Calculated properties

* Sb2Se2Te (R3m), -1% biaxial strain in the (0001) plane: HSE06@PBE (remark: doubtful: the step to a band edge, which was taken from another method's bands, may not hold here) calculated minimum direct band gap 0.271 eV
* Cd3ZnSe4 (Pm), at 8 GPa: DFT-PBEsol calculated minimum direct band gap 0.817 eV
* SbInSe2Te, freestanding sheet: DFT-HSE06 calculated minimum direct band gap 0.633 eV
* Ga3InSe3S (P3m1): HSE06@PBE calculated minimum direct band gap 1.404 eV
* SiGe (R3m), +0.5% equibiaxial strain in (0001): PBE0 calculated minimum direct band gap 1.671 eV
* Hf2CdMgO6 (R3), strained +3.38% in shear between [0001] and [11-20]: revPBE calculated minimum direct band gap 3.942 eV
* RbVCrO6 (Imma): HSEsol calculated minimum direct band gap 1.885 eV
* orthorhombic PbCsBr3: WC calculated minimum direct band gap 2.853 eV
* NbKO3 (Pm-3m), +1% equibiaxial strain in (001): GW (G0W0@LDA) calculated minimum direct band gap 3.258 eV
* SnHfZn2N4 (Pc), under 4 GPa pressure: DFT-PBE calculated minimum direct band gap 1.286 eV
* ZrSiO4 (Cmmm): HSEsol calculated minimum direct band gap 2.954 eV
* AlInBN3 (P3m1): HSEsol calculated minimum direct band gap 2.222 eV
* Sn3PbBa2O9 (P4/mmm): DFT-PBE (remark: doubtful) calculated minimum direct band gap 1.360 eV
* MoHfPbO6 (F-43m), at the lattice parameters of BaHfMoO6: PBE0@PBE calculated minimum direct band gap 3.700 eV
* HgCdS2 (R3m), ε_[11-20] = +0.5%, uniaxial: PBE+D3(BJ) (remark: doubtful: the gap is so narrow that the bands may be crossed or inverted) calculated minimum direct band gap 0.119 eV
* A-type Y2O3 (P-3m1): DFT-PBE calculated minimum direct band gap 4.406 eV [experiment: Y2O3 (Ia-3): band gap = 5.6 eV (approximate value)]